Simulation summary

Within RPBE, the (110) tetragonal PbSnTe2 surface (P4/mmm) (d_slab = 9.7 Å) (remark: doubtful: it includes the strain energy of another functional's geometry) is found to have a surface energy of 0.0 J/m2.

Within PBEsol, the (001) monoclinic YNbO4 surface (P2/c) (d_slab = 13.1 Å) is found to have a surface energy of 1.0 J/m2.

The (100) surface of FeB-type TiSi (Pnma) (16.3 Å film) was studied in PET-OMat-S (machine-learned potential), where its surface energy equals 2.3 J/m2.

the (11-20) trigonal BeGeAs2 surface (P3m1) (d_slab = 9.5 Å) was studied in rSCAN (remark: doubtful: it includes the strain energy of another functional's geometry), where its surface energy equals 0.7 J/m2.

Within PBE+D4, the (110) rock-salt BaSe surface (d_slab = 18.9 Å) (remark: doubtful: it includes the strain energy of another functional's geometry) is found to have a surface energy of 0.7 J/m2.

the (001) tetragonal LiAlO2 surface (P41212) (d_slab = 6.3 Å) was studied in PBEsol, where its surface energy equals 1.7 J/m2.

Within PBE, the (11-20) rhombohedral ordered CuIn0.5Al0.5O2 surface (R-3m) (d_slab = 4.6 Å) (remark: doubtful: it includes the strain energy of another functional's geometry) is found to have a surface energy of 0.9 J/m2.

the (11-20) hexagonal BaCuP surface (P63/mmc) (d_slab = 6.3 Å) was studied in PBE, where its surface energy equals 0.7 J/m2.

Within PET-OMAD-S (machine-learned potential), the (100) orthorhombic Nb2CTe surface (Imm2) (d_slab = 8.0 Å) is found to have a surface energy of 1.2 J/m2.

Within MACE-MPA-0 (machine-learned potential), the (010) monoclinic Li2AgBr3 surface (C2/m) (d_slab = 18.0 Å) is found to have a surface energy of 0.2 J/m2.

Within r2SCAN, the (010) surface of WMoGeSi3 (Amm2) (4.6 Å film) is found to have a surface energy of 2.1 J/m2.

Within PBE, the (010) orthorhombic Ba2InBi surface (Amm2) (d_slab = 5.3 Å) is found to have a surface energy of 0.5 J/m2.